Computed values

r2SCAN predicts that RhCo6Ni (space group P4/mmm) has a density of states within about 0.4 eV of the Fermi energy of 0.845 states/eV per atom, a spin polarisation in the vicinity of the Fermi level of -66.00 % and a maximum atom-resolved spin moment of 1.996 μ_B.
PBEsol predicts that a neutral Ti vacancy (site 3 of 4) in ZrTi4NbN6 (space group P3m1) (48-atom cell) (remark: doubtful: the cells may differ in a second way, such as a distortion that only some of them made, so their differences needn't come from the stated change) has a density of states within about 0.4 eV of the Fermi energy of 0.376 states/eV per atom.
TM predicts that the neutral Va_Sn defect in SnPt5 (space group Cmmm) (36-atom host supercell) has a density of states within about 0.4 eV of the Fermi energy of 0.846 states/eV per atom.
LDA gives In3Te4 (space group R-3m) a density of states within about 0.4 eV of the Fermi energy of 0.282 states/eV per atom.
r2SCAN predicts that the neutral Va_Pd defect (site 1 of 4) in Pd9MnCa2 (space group P4/mmm) (24-atom host supercell) has a density of states within about 0.4 eV of the Fermi energy of 0.669 states/eV per atom, a spin polarisation in the vicinity of the Fermi level of -4.93 %, a total magnetization of the cell of 9.855 μ_B and a maximum atom-resolved spin moment of 4.255 μ_B.
r2SCAN+D3(BJ) predicts that the Br_S defect in arsenic monosulfide (space group C2/m) (1 of 24 replaced) has a density of states within about 0.4 eV of the Fermi energy of 0.152 states/eV per atom.
HSE06 gives AlNb8 (space group Fmmm) a density of states within about 0.4 eV of the Fermi energy of 0.831 states/eV per atom.
PBEsol gives the Ge_Al defect in V-phase AlSc2Si2 (1 of 6 replaced) a density of states within about 0.4 eV of the Fermi energy of 0.429 states/eV per atom.
PBEsol predicts that the neutral Va_Ni defect in Al2ZnNi2 (space group P-3m1) (30-atom host supercell) has a density of states within about 0.4 eV of the Fermi energy of 0.423 states/eV per atom.
PBEsol gives the Al_Ga defect in GaCu2Ti3 (space group P4/mmm) (1 of 4 replaced) a density of states within about 0.4 eV of the Fermi energy of 1.023 states/eV per atom.
r2SCAN+D3(BJ)-ATM predicts that a two-dimensional structure of NbZr2Se6 (remark: doubtful) has a density of states within about 0.4 eV of the Fermi energy of 0.424 states/eV per atom.
PBEsol gives the Hf_Pu defect in plutonium trihydride (space group P-3m1) (1 of 12 replaced) a density of states within about 0.4 eV of the Fermi energy of 1.045 states/eV per atom, a spin polarisation in the vicinity of the Fermi level of 8.14 %, a total magnetization of the cell of 4.531 μ_B and a maximum atom-resolved spin moment of 4.059 μ_B.
HSE06 gives the neutral C_i defect in Zn3Zr12Hf (space group P4/mmm) (32-atom host supercell) a density of states within about 0.4 eV of the Fermi energy of 0.749 states/eV per atom.
r2SCAN gives AlTaTi6C4 (space group P-6m2) a density of states within about 0.4 eV of the Fermi energy of 0.451 states/eV per atom.
HSEsol gives the Cd_Ag defect (12-fold site) in Cu4Ag3 (space group I4/mmm) (1 of 15 replaced) a density of states within about 0.4 eV of the Fermi energy of 0.226 states/eV per atom.
r2SCAN gives the neutral Va_W defect (site 3 of 3) in W3Ti2Hf3C4 (space group P3m1) (48-atom host supercell) a density of states within about 0.4 eV of the Fermi energy of 0.678 states/eV per atom.